DFT results

Crystal & Case & Theory & Remark & Change in energy [meV/Å²] \\
\hline
heterobilayer with MoS$_{2}$ on top of polar CuGaP$_{2}$Se$_{6}$ & cells: 2×2 on 1×1, strained to fit: polar layer, polar-layer dipole: from away (initial) to toward MoS$_{2}$ (final) & rev-vdW-DF2 & not checked against measurements; sensitive to the choice of valence shells & -1.66 \\